Computed values

DFT-r2SCAN run on Ca₂Cu₂HfS₅ [C2/m], 300 K finished: percentage ratio of third-order to harmonic forces under classical thermal sampling = 22, 4ph percentage of the scattering rate of heat-carrying modes = 12, percentage of lattice thermal conductivity from wave-like tunnelling = 14
DFT-r2SCAN run on monazite-type CaSeO₄, 300 K finished: percentage ratio of third-order to harmonic forces under classical thermal sampling = 16, 4ph percentage of the scattering rate of heat-carrying modes = 14, percentage of lattice thermal conductivity from wave-like tunnelling = 28